Calculated properties

## amorphous Si3N4 with 4.3×10¹⁴ cm⁻² NH2 and 4.3×10¹⁴ cm⁻² NH, reaction aniline → NHPh* + H* (by N-H scission, opening one of the surface's Si-N bonds), 1.16 nm² supercell
ωB97M-V//r2SCAN+rVV10 results
remark: r2SCAN+rVV10 missed its lab check on barriers; its edge-sharing tetrahedra may be unusually reactive; one patch of a glass that a learned potential made; the slab has a lower form
transition-state energy (relative to the separated reactants): 0.80 eV

## OH-terminated a-WO3 (4.1 OH/nm²) as a model for tungsten native oxide, reaction [C2H3O2]* + Hf(NMe2)4 → NMe2* + [C2H3O2]Hf(NMe2)3 (Hf(NMe2)4 = tetrakis(dimethylamido)hafnium) at a full inhibitor layer of acetic acid (bound by AcOH + OH* → C2H3O2* + H2O; 3.4 per nm²), 1.46 nm² supercell
r2SCAN+rVV10 results
remark: not checked against measurements; from a constrained structure, not a true saddle; may be too low, as electrons probably enter the slab's coarsely sampled conduction band; one patch of a glass that a learned potential made
transition-state energy (relative to the separated reactants): -0.02 eV
activation barrier (from the adsorbed state): 1.67 eV

## bare ruthenium(0001), reaction Ru(C6H6)(chd) → C12H13Ru* + H* (by C-H scission; Ru(C6H6)(chd) = (benzene)(1,3-cyclohexadiene)ruthenium), 1.01 nm² supercell
RPBE//r2SCAN+rVV10 results
remark: r2SCAN+rVV10 missed its lab check on barriers; crowded by its periodic images
transition-state energy (relative to the separated reactants): 0.15 eV

## bare Cu(111), reaction HfCp(NMe2)3 → Hf(C5H5)(NMe2)2* + NMe2* (HfCp(NMe2)3 = (cyclopentadienyl)tris(dimethylamido)hafnium) at a full inhibitor layer of butyl(dimethylamino)dimethylsilane (bound by SiMe2(nBu)(NMe2) → SiC8H20N* + ½ H2; 1.3 per nm²), 1.48 nm² cell
r2SCAN+rVV10 results
remark: not checked against measurements; the inhibitors move aside, over an unknown barrier
transition-state energy (relative to the separated reactants): 0.62 eV
activation barrier (from the adsorbed state): 1.56 eV
shift of the transition-state energy by the inhibitor (inhibited less uninhibited surface, each at its best site): 1.39 eV
reaction energy (from the separated reactants to the adsorbed products): 0.43 eV

## bare tungsten(110), reaction Zr(NMe2)4 → Zr(NMe2)3* + NMe2* (Zr(NMe2)4 = tetrakis(dimethylamido)zirconium) at a full inhibitor layer of bis(dimethylamino)dimethylsilane (bound by SiMe2(NMe2)2 → SiC4H12N* + C2H6N*; 1.3 per nm²), 1.48 nm² supercell
optB88-vdW//r2SCAN+rVV10 results
remark: not checked against measurements; the inhibitors move aside, over an unknown barrier
transition-state energy (relative to the separated reactants): 1.07 eV
activation barrier (from the adsorbed state): 2.04 eV
shift of the transition-state energy by the inhibitor (inhibited less uninhibited surface, each at its best site): 4.19 eV

## bare Mo(110), reaction Ru(tmm)(CO)3 → Ru(tmm)(CO)2* + CO* (Ru(tmm)(CO)3 = tricarbonyl(trimethylenemethane)ruthenium), 1.12 nm² cell
optB88-vdW//r2SCAN+rVV10 results
remark: r2SCAN+rVV10 missed its lab check on barriers; a lower path may exist
transition-state energy (relative to the separated reactants): -4.50 eV

## a-Ta2O5 with a surface OH coverage of 4.7 per nm², reaction O-[C4H12NSi]* + HfCl4 → O-HfCl3* + [C4H12NSi]Cl at a full inhibitor layer of bis(dimethylamino)dimethylsilane (bound by SiMe2(NMe2)2 + H* → SiC4H12N* + C2H7N; 3.1 per nm²), less one molecule per cell,, 1.27 nm² supercell
optB88-vdW//r2SCAN+rVV10 results
remark: not checked against measurements; one patch of a glass that a learned potential made; the slab has a lower form
transition-state energy (relative to the separated reactants): 0.71 eV
reaction energy (from the separated reactants to the adsorbed products): -0.62 eV

## bare TiN(100), reaction [C5H9O2]* + Ru(tmm)(CO)3 → [C5H9O2]Ru(tmm)(CO)2* + CO (Ru(tmm)(CO)3 = tricarbonyl(trimethylenemethane)ruthenium) at a full inhibitor layer of pivalic acid (bound by tBuCOOH → C5H9O2* + ½ H2; 3.9 per nm²), less one molecule per cell,, 1.78 nm² cell
rev-vdW-DF2//r2SCAN+rVV10 results
remark: not checked against measurements; from a constrained structure, not a true saddle
transition-state energy (relative to the separated reactants): 5.59 eV
activation barrier (from the adsorbed state): 5.92 eV

## amorphous Al2O3 with 7.2 OH per nm², reaction O-H* + MoOCl4 → O-MoOCl3* + HCl at a full inhibitor layer of aniline (bound by aniline + OH* → C6H6N* + H2O; 4.5 per nm²), 1.11 nm² cell
HSE06-D3(BJ)//r2SCAN+rVV10 results
remark: not checked against measurements; from a constrained structure, not a true saddle; one patch of a glass that a learned potential made; the slab has a lower form
transition-state energy (relative to the separated reactants): 2.21 eV
shift of the transition-state energy by the inhibitor (inhibited less uninhibited surface, each at its best site): 3.59 eV

## a-SiO2 with a surface OH coverage of 4.1 per nm², reaction [C5H9O2]* + HfCl4 → Cl* + [C5H9O2]HfCl3 at a full inhibitor layer of pivalic acid (bound by tBuCOOH + OH* → C5H9O2* + H2O; 2.8 per nm²), less one molecule per cell,, 1.45 nm² supercell
ωB97M-V//r2SCAN+rVV10 results
remark: not checked against measurements; one patch of a glass that a learned potential made; the slab has a lower form
transition-state energy (relative to the separated reactants): 0.25 eV
activation barrier (from the adsorbed state): 1.53 eV
reaction energy (from the separated reactants to the adsorbed products): -0.55 eV
reaction energy (from the separated reactants to the separated products): 0.21 eV

## a-HfO2 with a surface OH coverage of 6.7 per nm², reaction O-H* + HfCpCl3 → O-HfCl3* + CpH (HfCpCl3 = trichloro(cyclopentadienyl)hafnium) at a full inhibitor layer of (dimethylamino)trimethylsilane (bound by SiMe3(NMe2) + H* → SiC3H9* + C2H7N; 2.5 per nm²), 1.19 nm² supercell
HSE06-D3(BJ)//r2SCAN+rVV10 results
remark: not checked against measurements; one patch of a glass that a learned potential made
transition-state energy (relative to the separated reactants): 0.91 eV
activation barrier (from the adsorbed state): 1.84 eV
shift of the transition-state energy by the inhibitor (inhibited less uninhibited surface, each at its best site): 2.21 eV
reaction energy (from the separated reactants to the adsorbed products): -0.38 eV
reaction energy (from the separated reactants to the separated products): -0.40 eV

## hydrogenated amorphous silicon carbon nitride (SiCN:H) with 21 at.% H (model composition Si46N32C26H28), reaction Si-H + HF → Si-F + H2 of one molecule with one Si-H bond, lowest of all such bonds tested
r2SCAN on r2SCAN+rVV10 geometries results
remark: barely checked against measurements; the glass is a bond-switching model; this glass's gap and easiest reactions may be those of defects; probably about 0.2 eV too low, to judge by coupled cluster on molecules; a higher saddle may lie on the way
transition-state energy (relative to the free gas and the empty glass): 0.42 eV

## hydroxylated m-ZrO2(-111), bridging OH coverage 4.5 nm⁻², reaction O-[C6H11]* + Ru(EtCp)2 → O-Ru(EtCp)* + [C6H11]EtCp* (Ru(EtCp)2 = bis(ethylcyclopentadienyl)ruthenium) at a full inhibitor layer of 3-hexyne (bound by hexyne + H* → C6H11*; 3.0 per nm²), 1.33 nm² supercell
rev-vdW-DF2//r2SCAN+rVV10 results
remark: not checked against measurements; from a constrained structure, not a true saddle
transition-state energy (relative to the separated reactants): 7.44 eV
activation barrier (from the adsorbed state): 8.08 eV

## pristine NiSi(010) in the Pnma setting, where b is the smallest lattice parameter, reaction HfCl4 → HfCl3* + Cl* at a full inhibitor layer of (dimethylamino)trimethylsilane (bound by SiMe3(NMe2) → SiC5H14N* + ½ H2; 0.9 per nm²), 1.13 nm² supercell
optB88-vdW//r2SCAN+rVV10 results
remark: not checked against measurements; the slab has a lower form
transition-state energy (relative to the separated reactants): -1.07 eV
activation barrier (from the adsorbed state): 0.41 eV
shift of the transition-state energy by the inhibitor (inhibited less uninhibited surface, each at its best site): 0.19 eV
reaction energy (from the separated reactants to the adsorbed products): -1.46 eV

## hydroxylated hexagonal La2O3(0001), with 10.0 OH per nm², reaction OH* + aniline → NHPh* + H2O, 1.20 nm² cell
rev-vdW-DF2//r2SCAN+rVV10 results
remark: r2SCAN+rVV10 missed its lab check on barriers; the slab has a lower form; the surface has many forms, and lower ones may exist
transition-state energy (relative to the separated reactants): -0.57 eV

## clean Si0.5Ge0.5(001)-(2×1), coherently strained to the Si lattice constant (−2.0%), reaction AsH3(g) → AsH2* + H* (dissociative adsorption; AsH2 goes to the Ge atom and H to the Si atom) at the two atoms of one dimer (bare Si and bare Ge), 2.36 nm² surface cell
HSE06-D3(BJ)//r2SCAN+rVV10 results
remark: r2SCAN+rVV10 missed its lab check on barriers; a higher saddle may lie on the way; one random arrangement of the alloy
transition-state energy (relative to the separated reactants): 0.01 eV
reverse barrier: 2.28 eV

## bare C54-TiSi2(001), reaction Hf(NMe2)4 → Hf(NMe2)3* + NMe2* (Hf(NMe2)4 = tetrakis(dimethylamido)hafnium) at a full inhibitor layer of pyridine (bound by pyridine → C5H4N* + H*; 3.8 per nm²), less one molecule per cell,, 1.57 nm² cell
optB88-vdW//r2SCAN+rVV10 results
remark: not checked against measurements; an unconfirmed saddle; the inhibitors move aside, over an unknown barrier; the slab has a lower form
transition-state energy (relative to the separated reactants): 1.89 eV
activation barrier (from the adsorbed state): 3.06 eV
shift of the transition-state energy by the inhibitor (inhibited less uninhibited surface, each at its best site): 4.59 eV